Calculated properties

* HfGe [P21/m], (410) surface: the study of adsorption in HSE06+D4 (starting from r2SCAN's structures) H adsorption energy (HSE06+D4) -0.38 eV, N adsorption energy (HSE06+D4) -0.90 eV, ΔE_H* − ΔE_N* at the HSE06-D4 level 0.52 eV
* Mg34SiTe36 [P-4m2], interstitial Ag: r2SCAN+rVV10 Ag–host binding energy for a single guest atom 0.33 eV, volume change on inserting one Ag atom 27.7 Å³, total magnetic moment of the cell with one extra Ag atom relative to the pristine cell 1 μ_B
* AgSmS$_{2}$ [Pnma, no. 62]: r2SCAN meta-GGA modulus of rigidity 23 GPa, elastic modulus (E) 61 GPa
* CdMgSb$_{4}$SiBr$_{8}$ [Cm, no. 8]: r2SCAN+rVV10 volume 32.7 A^3/atom
* zinc metaborate [R-3]: r2SCAN+rVV10 crystal density 4.28 g/cm³, energy relative to competing phases 76 meV/atom, cohesive energy (E$_{coh}$) 5.98 eV/atom [experimental value: ZnB2O4 (phase not stated): density = 4.2 g/cm³ (single crystal)]
* Hf$_{5}$Sc$_{18}$LaN$_{24}$ [I4/mmm, no. 139]: r2SCAN meta-GGA energy relative to competing phases 44 meV/atom, cohesive energy (E$_{coh}$) 6.77 eV/atom
* Ga$_{2}$Pd$_{4}$RhGe [Pbam, no. 55]: r2SCAN+rVV10 formation energy -0.57 eV/atom
* TiSi$_{2}$ [Cmmm, no. 65]: r2SCAN meta-GGA crystal density 3.95 g/cm³, energy relative to competing phases 137 meV/atom, cohesive energy (E$_{coh}$) 5.08 eV/atom, density of states at the Fermi level 0.30 per eV per atom [experimental value: TiSi2 (orthorhombic, Fddd): density = 4.13 g/cm³ (X-ray density)]
* LaCu3Rh4O12 [Im-3]: r2SCAN meta-GGA volume 10.3 A^3/atom
* (010) RhNi$_{2}$Ge$_{3}$ surface [Cmmm, no. 65], treated as non-magnetic: r2SCAN meta-GGA γ$_{surf}$ 1.38 J/m2
* Li$_{2}$GeSe$_{3}$ [Cmc2$_{1}$, no. 36]: r2SCAN meta-GGA formation energy -0.89 eV/atom
* Sc2CoGe6 [Cmce]: r2SCAN meta-GGA modulus of rigidity 62 GPa, elastic modulus (E) 156 GPa
* (100) Al$_{2}$Fe$_{2}$N surface [P$\bar{4}$m2, no. 115]: r2SCAN meta-GGA electron work function 3.95 eV
* MgCs$_{2}$F$_{4}$ [I4/mmm, no. 139]: r2SCAN meta-GGA formation energy -3.34 eV/atom
* RuSb$_{2}$O$_{6}$ [P4$_{2}$/mnm, no. 136]: r2SCAN meta-GGA volume 11.7 A^3/atom
* Zr$_{7}$Mg$_{16}$BiO$_{32}$ [P2/m, no. 10]: r2SCAN meta-GGA magnetic moment per atom 0.00 μ_B/atom
* (110) GaHgCa$_{2}$ surface [Fm$\bar{3}$m, no. 225]: r2SCAN meta-GGA (remark: on (110), N next to Ca, H to Ca and Ga) activation barrier E$_{a}$ for dissociative adsorption of NH$_{3}$(g) calculated with the r2SCAN functional 0.15 eV, r2SCAN NH$_{3}$* dissociation barrier 0.93 eV, transition-state energy E$_{TS}$ for dissociative adsorption of NH$_{3}$ (r²SCAN) 0.15 eV
* Zr$_{3}$Ca$_{2}$Ge$_{4}$ [P4$_{1}$2$_{1}$2, no. 92]: r2SCAN meta-GGA (remark: the magnetic order is undecided) energy advantage of parallel spin alignment over the best alternative arrangement 1 meV per magnetic atom
* ordered Sr$_{0.5}$Ca$_{0.5}$O [R$\bar{3}$m, no. 166]: r2SCAN+rVV10 magnetic moment per atom 0.00 μ_B/atom
* Ni2CuAl [P4/mmm]: r2SCAN meta-GGA B$_{0}$ 189 GPa
* Mo$_{7}$Se$_{8}$ [P$\bar{1}$, no. 2]: r2SCAN meta-GGA (remark: the magnetic order is undecided) largest site-resolved magnetic moment 1.71 μ_B, μ_0M_s 0.08 T, magnitude of the spin polarisation of the Fermi-level density of states 43 %, energy advantage of parallel spin alignment over the best alternative arrangement 1 meV per magnetic atom
* Cu6TeS2 [Fd-3m]: r2SCAN+rVV10 B$_{0}$ 94 GPa
* (001) InSbSe$_{3}$ surface [Pnma, no. 62]: r2SCAN+rVV10 electron affinity (semilocal DFT) 4.58 eV, semilocal ionisation potential IP = E$_{vac}$ − E$_{V}$ 5.72 eV
* (111) PtRuNb$_{2}$ surface [P4/mmm, no. 123]: learned potential, on a structure that it relaxed and DFT didn't CO adsorption energy E$_{ads}$ by machine-learned force field (MLFF-optimised geometry, not re-optimised with DFT) -1.82 eV
* MnPd6Pb [R-3m], (0001) surface: r2SCAN meta-GGA r2SCAN E$_{ads}$(H$_{2}$S, molecular) -0.44 eV
* wurtzite-derived TiZnN$_{2}$, Ti-site Al: the study of a defect (r2SCAN, against HSE06's band edges) dopant formation energy at mid-gap 0.56 eV
* Mn$_{5}$KGe$_{3}$ [P4/nmm, no. 129]: r2SCAN meta-GGA volume 18.9 A^3/atom
* ZnTa$_{4}$ [P2$_{1}$/m, no. 11]: r2SCAN meta-GGA crystal density 15.14 g/cm³, energy relative to competing phases 94 meV/atom, cohesive energy (E$_{coh}$) 6.63 eV/atom, density of states at the Fermi level 0.92 per eV per atom
* NbHfS$_{4}$ [P2/m, no. 10]: r2SCAN+rVV10 energy per unit area required to peel a layer from the bulk 21.7 meV Å⁻², exfoliation energy E$_{exf}$ (dispersion term omitted) 4.9 meV Å⁻²
* IrRuFeGe [F$\bar{4}$3m, no. 216]: r2SCAN meta-GGA resistivity × mean free path (ρλ) 16.9 10⁻¹⁶ Ω m², ρλ along the best axis 16.9 10⁻¹⁶ Ω m², resistivity times electron mean free path along the axis where the product is largest 16.9 10⁻¹⁶ Ω m², net transport spin polarization along the majority-spin direction 70 %
* Mg$_{4}$As$_{2}$Te [Fd$\bar{3}$m, no. 227], Mg-site Li: r2SCAN+rVV10, against HSE06's band edges acceptor transition level relative to the valence band maximum 0.52 eV, depth of the defect's deepest level from the nearer band edge 0.52 eV
* ZnLi$_{2}$SiSe$_{4}$ [Pmn2$_{1}$, no. 31]: r2SCAN+rVV10 magnetic moment per atom 0.00 μ_B/atom